optB88-vdW run on 1T-hafnium(IV) telluride, Sb_Te, sublattice concentration 1/18 finished: near-Fermi-level density of states (DOS, window half-width ≈ 0.4 eV) = 0.259 states/eV per atom
r²SCAN run on Pd6Cu2Ge (space group P-62m), neutral O interstitial, 27-atom cell finished: near-Fermi-level density of states (DOS, window half-width ≈ 0.4 eV) = 0.551 states/eV per atom
r²SCAN run on Ba7Al10 (space group R-3m, no. 166), neutral V_Al (site 2 of 3), 34-atom simulation cell finished: near-Fermi-level density of states (DOS, window half-width ≈ 0.4 eV) = 0.504 states/eV per atom
HISS run on MnCo4Ge6 (space group I-42m, no. 121) finished: near-Fermi-level density of states (DOS, window half-width ≈ 0.4 eV) = 0.197 states/eV per atom, degree of spin polarisation around EF = 12.22 %, largest atomic spin magnetic moment = 4.569 μB
GGA-PBEsol run on ScTaCr4 (space group F-43m, no. 216), Zr_Sc, sublattice concentration 1/4 finished: near-Fermi-level density of states (DOS, window half-width ≈ 0.4 eV) = 0.654 states/eV per atom
r2SCAN+SOC run on bismuth monophosphide (space group P2/m, no. 10), neutral V_P, 32-atom simulation cell finished: near-Fermi-level density of states (DOS, window half-width ≈ 0.4 eV) = 0.238 states/eV per atom
GGA-PBEsol run on Rb2NaNbOF5 (space group I4mm, no. 107), neutral V_F (2-fold site), 30-atom simulation cell (remark: doubtful: the average over energy may be far from the value at the Fermi level itself, and can even change the other way) finished: near-Fermi-level density of states (DOS, window half-width ≈ 0.4 eV) = 0.389 states/eV per atom
r2SCAN+rVV10 run on SrRu2P2 (space group I4/mmm, no. 139), Ir_Ru, sublattice concentration 1/10 finished: near-Fermi-level density of states (DOS, window half-width ≈ 0.4 eV) = 0.311 states/eV per atom
r2SCAN+rVV10 run on ScVAu4 (space group P4/mmm) finished: near-Fermi-level density of states (DOS, window half-width ≈ 0.4 eV) = 0.457 states/eV per atom, degree of spin polarisation around EF = 30.49 %, largest atomic spin magnetic moment = 2.109 μB
r2SCAN+D3(BJ) run on Ag2ZnF5 (space group Cmcm, no. 63) finished: near-Fermi-level density of states (DOS, window half-width ≈ 0.4 eV) = 0.443 states/eV per atom
GGA-PBEsol run on AuCu5Zn2 (space group Pbam, no. 55) finished: near-Fermi-level density of states (DOS, window half-width ≈ 0.4 eV) = 0.293 states/eV per atom
rVV10 run on ZrNbTe4 (space group P-3m1, no. 164), Cr_Nb, sublattice concentration 1/4 finished: near-Fermi-level density of states (DOS, window half-width ≈ 0.4 eV) = 0.513 states/eV per atom, degree of spin polarisation around EF = -2.28 %, cell spin magnetic moment = 3.154 μB, largest atomic spin magnetic moment = 2.857 μB